Simulation summary

DFT-r2SCAN gives Na2HgGeSSe3 in Cm a m$_e$* of 0.17 m0.
DFT-HSE06 predicts that Mg7Sn in Fm-3m has a computed energy band gap of 0.00 eV.
vdW-DF-C09 gives Sr$_2$ZnO$_2$ClBr in #107 an enthalpy of formation of -2.61 eV atom⁻¹.
DFT-PBEsol predicts that Y$_2$CdCu$_3$ in #99 has a minimum optical phonon frequency ω$_{min}$ at the Γ point (imaginary modes negative) of 70.97 cm⁻¹, a phonon-limited basal-plane resistivity at 300 K of 15.48 uOhm cm, a c-axis electron-phonon resistivity at 300 K of 45.23 uOhm cm, an EPC constant λ of 0.221 and a mean free path of electrons at 300 K of 11.56 nm.
PBEsol+U+D3(BJ)-ATM predicts that ZnV2O6 in C2 has an isotropically averaged refractive index n(λ → ∞) of 2.126.
DFT-r2SCAN gives Cu$_4$Bi in #87 an enthalpy of formation of 0.24 eV atom⁻¹.
DFT-PBEsol predicts that Ca3LaFe4C4 in I4mm (-1.5% biaxial strain in the (100) plane) has a DOS within ~0.4 eV of E$_F$ of 0.788 states/eV per atom, an E$_{strain}$ of 4.013 meV/atom and an average in-plane stress (tensile positive) of -2.709 GPa.
BLYP predicts that BaCu$_2$Al$_3$ in #191 has an enthalpy of formation of -0.31 eV atom⁻¹.
DFT-r2SCAN gives ordered In$_{0.6}$Al$_{0.4}$P$_{0.6}$As$_{0.4}$ in #160 (P = 1.5 GPa) (remark: without LO-TO splitting) a highest Γ-point phonon frequency of 448 cm⁻¹.
DFT (LDA) gives CaPt$_3$P in #99 an enthalpy of formation of -0.91 eV atom⁻¹.
DFT-HSE06 gives YBiO$_2$F$_2$ in #115 a computed minimum direct energy gap of 4.428 eV and a median energy of optical transitions of 8.462 eV.
DD-RSH-CAM predicts that AgAuICl in Cm has a computed minimum direct energy gap of 4.204 eV.
MACE-MPA-0 (machine-learned potential) predicts that RbKAuP in #40 (remark: doubtful: it relaxed to a cell whose proportions differ from the given one's by over 8%) has an enthalpy of formation of -0.48 eV atom⁻¹.
r2SCAN+D3(BJ) gives Rb$_2$PdF$_6$ in #164 (remark: without LO-TO splitting) a highest Γ-point phonon frequency of 585 cm⁻¹.
DFT-r2SCAN predicts that Cd2Ge2AsP3 in C2 has a mean separation ⟨d⟩ between phosphorus and its 4 closest neighbors of 2.455 angstrom and a mean separation ⟨d⟩ between arsenic and its 4 closest neighbors of 2.534 angstrom.
DFT-PBEsol predicts that FrAu3S2 in P-3m1 has a minimum optical phonon frequency ω$_{min}$ at the Γ point (imaginary modes negative) of 34.25 cm⁻¹, an average electronic part of the relative permittivity of 5.921, an isotropically averaged refractive index n(λ → ∞) of 2.433 and a Δn (n$_e$ − n$_o$) of -0.559.